Computed values

* PdV4 [Fmmm], (100) face, 10.7 Å thick film: HSEsol density of states within about 0.2 eV of the Fermi energy 0.754 states/eV per atom
* Ge2NiSr [Cmmm], (100) face, 6.2 Å thick film: GGA-PBEsol density of states within about 0.2 eV of the Fermi energy 0.562 states/eV per atom
* Cu6MgZn6 [P6/mmm], (10-11) face, 7.6 Å thick film: GGA-PBEsol density of states within about 0.2 eV of the Fermi energy 0.368 states/eV per atom
* Cu2HfP2 [P-3m1]: r²SCAN density of states within about 0.2 eV of the Fermi energy 0.107 states/eV per atom
* CaCu4Zn4 [I4/m], (101) face, 15.1 Å thick film: LDA density of states within about 0.2 eV of the Fermi energy 0.407 states/eV per atom
* Ir2Ti3W, (110)-oriented film, ≈9-Å-thick layer, film plane {110} in the underlying cubic frame: rev-vdW-DF2 density of states within about 0.2 eV of the Fermi energy 0.905 states/eV per atom
* ClCuI [P-1]: HISS density of states within about 0.2 eV of the Fermi energy 0.377 states/eV per atom
* Hf2NbWC4 [C2/m], (010) surface, 4.7 Å film: r²SCAN density of states within about 0.2 eV of the Fermi energy 0.424 states/eV per atom
* AlBa2GaPd6 [R-3]: HSE density of states within about 0.2 eV of the Fermi energy 0.162 states/eV per atom
* BaPdCuGa2 [P4/nmm], (110) surface, 10.9 Å film: v2-sregTM density of states within about 0.2 eV of the Fermi energy 0.553 states/eV per atom
* Ag5Ba6Pd [Cmmm], (100) face, 8.4 Å thick film: GGA-PBEsol density of states within about 0.2 eV of the Fermi energy 0.845 states/eV per atom
* Pt4Ag [R-3m], (0001) surface, 11.6 Å film: optPBE-vdW density of states within about 0.2 eV of the Fermi energy 1.748 states/eV per atom
* Au2Y3Zn, (110)-oriented film, around 13 Å in thickness: LDA density of states within about 0.2 eV of the Fermi energy 0.812 states/eV per atom
* In2Pt3Sb [Cmcm], (010) face, 10.6 Å thick film: HISS (remark: doubtful) density of states within about 0.2 eV of the Fermi energy 0.384 states/eV per atom
* Ir5Ta [Cmmm], (010) face, 5.8 Å thick film: r2SCAN+rVV10 density of states within about 0.2 eV of the Fermi energy 0.877 states/eV per atom
* Ge4Ir [Ccce], (001) face, 5.7 Å thick film: HSE density of states within about 0.2 eV of the Fermi energy 0.348 states/eV per atom